## bare (100) face of germanium (asymmetric dimers, p(2×2) periodicity) versus noncrystalline SiO2 carrying 4.1 OH groups per square nanometre, initial uptake of Si3H8 with no inhibitor, 10 Pa precursor partial pressure
transition-state theory on r²SCAN+rVV10 (no better than guessing on published processes) results
remark: this method missed its lab check on sticking probabilities; first steps on ideal surfaces, not a film's selectivity; one patch of a glass that a learned potential made; the slab has a lower form; this approach missed its lab check on selectivity
log10 of the ratio of the uptake rate on bare Ge to that on SiO2 at 400 °C: 9.1